Crystal & Case & Theory & Remark & net growth per cycle of ruthenium at a deposition temperature of 100 °C [atoms/nm²] & net growth per cycle of ruthenium at a deposition temperature of 200 °C [atoms/nm²] & net growth per cycle of ruthenium at a deposition temperature of 300 °C [atoms/nm²] \\
\hline
thermal ALD of Ru on Ru(0001) using RuCl4 and SiH(CH3)3 & doses: 10 Pa for 2 s then 100 Pa for 10 s, with 5 s purges & a mean-field microkinetic model on rev-vdW-DF2 (worse than guessing on published processes) & this model missed its lab check; no growth of Ru, with solid C favoured; that may be false, as this functional puts deposition too far uphill & 0.00 & 0.00 & 0.00 \\